Simulation summary

compound, space group, method, result
KEu₂Cd₂Sb₃, "Pnma, no. 62", r²SCAN+rVV10, field gradient Vzz (K) 2.17 ×10²¹ V/m²; field gradient's asymmetry (K) 0.67; quadrupole coupling size (K) 3.17 MHz; highest NQR line (K) 1.70 MHz
AgGa₃(BO₃)₄, "R32, no. 155", HSE06 hybrid DFT, calculated band gap 0.16 eV
Y₄RuSb, "C2/c, no. 15", r2SCAN meta-GGA, states at the Fermi level 0.86 per eV per atom
AlSO₂Cl₃, "P1̄, no. 2", r²SCAN+rVV10, "electrons per atom (filled shells, Al 3p) 0.8; band centre from the valence band top (filled shells, Al 3p) -3.37 eV; electrons per atom (filled shells, S 3p) 2.2; band centre from the valence band top (filled shells, S 3p) -5.33 eV; electrons per atom (filled shells, Cl 3p) 5.4; band centre from the valence band top (filled shells, Cl 3p) -1.17 eV"